{"compound": "Ag3In3TeSe5", "space_group": "Cm", "method": "r²SCAN", "near-Fermi-level density of states (DOS, window half-width ≈ 0.4 eV) [states/eV per atom]": 0.285, "maximum zone-centre phonon frequency ω_max of the modelled cell [1/cm]": 171.7, "energy relative to the composition-weighted average of AgInSe2 and AgInTe2 in their R-3m forms [meV per atom]": 7.479}
{"compound": "AlGeRu2", "space_group": "P4/mmm", "method": "WC", "near-Fermi-level density of states (DOS, window half-width ≈ 0.4 eV) [states/eV per atom]": 0.494}
{"compound": "Pd4InGaAl4", "space_group": "C2/m", "method": "LDA", "near-Fermi-level density of states (DOS, window half-width ≈ 0.4 eV) [states/eV per atom]": 0.262}
{"compound": "CuIr2Ta", "space_group": "Immm", "method": "r²SCAN", "near-Fermi-level density of states (DOS, window half-width ≈ 0.4 eV) [states/eV per atom]": 0.509}
{"compound": "CSiTi2", "space_group": "P4/mmm", "method": "LDA", "near-Fermi-level density of states (DOS, window half-width ≈ 0.4 eV) [states/eV per atom]": 0.254, "maximum zone-centre phonon frequency ω_max of the modelled cell [1/cm]": 557.3}
{"compound": "ZrCuGa", "space_group": "P-6m2", "method": "r²SCAN", "near-Fermi-level density of states (DOS, window half-width ≈ 0.4 eV) [states/eV per atom]": 0.400, "Drude plasma energy ħω_p averaged over directions [eV]": 2.513, "ω_p (basal plane) [eV]": 2.796, "unscreened plasma frequency along c [eV]": 1.817, "⟨ρλ⟩ (orientational average) [10⁻¹⁶ Ω m²]": 34.96, "(ρλ)_ab [10⁻¹⁶ Ω m²]": 29.60}
{"compound": "Al2Co2PbSi", "space_group": "Imma", "system": "in the Co2Al2SiGe lattice", "method": "HISS", "near-Fermi-level density of states (DOS, window half-width ≈ 0.4 eV) [states/eV per atom]": 0.332}
{"compound": "GeSi5C5Sn", "space_group": "P3m1", "system": "-0.8% biaxial strain in the (0001) plane", "method": "HSE06", "near-Fermi-level density of states (DOS, window half-width ≈ 0.4 eV) [states/eV per atom]": 0.099}
{"compound": "Ba4Zn3CdSn4", "space_group": "Imm2", "method": "r²SCAN", "near-Fermi-level density of states (DOS, window half-width ≈ 0.4 eV) [states/eV per atom]": 0.284, "maximum zone-centre phonon frequency ω_max of the modelled cell [1/cm]": 179.0}
{"compound": "CdPt3", "space_group": "R-3m", "method": "rSCAN", "near-Fermi-level density of states (DOS, window half-width ≈ 0.4 eV) [states/eV per atom]": 0.796}
{"compound": "ScY2", "space_group": "Cmcm", "method": "r²SCAN+SOC", "near-Fermi-level density of states (DOS, window half-width ≈ 0.4 eV) [states/eV per atom]": 1.660}
{"compound": "GdCo3B2", "space_group": "P6/mmm", "method": "HISS", "near-Fermi-level density of states (DOS, window half-width ≈ 0.4 eV) [states/eV per atom]": 0.152, "electron spin polarization in an energy window around E_F [%]": 11.28, "maximum atom-resolved spin moment [μB]": 7.145}